- atomic titanium adsorbed on suspended monolayer 2H-MoS2 subjected to 2% equibiaxial tension: r2SCAN+rVV10 (remark: not checked against measurements) binding energy of the free neutral atom to the sheet (positive if bound) 3.21 eV
- an adatom of N on free-standing monolayer WSi2N4: rev-vdW-DF2 (remark: not checked against measurements) binding energy of the free neutral atom to the sheet (positive if bound) 0.47 eV
- freestanding 1T-ZrS2 monolayer with one Sb adatom: rev-vdW-DF2 (remark: not checked against measurements) binding energy of the free neutral atom to the sheet (positive if bound) 1.14 eV
- In adatom on free-standing monolayer GaSe: HSE06 hybrid DFT (remark: not checked against measurements) binding energy of the free neutral atom to the sheet (positive if bound) 0.56 eV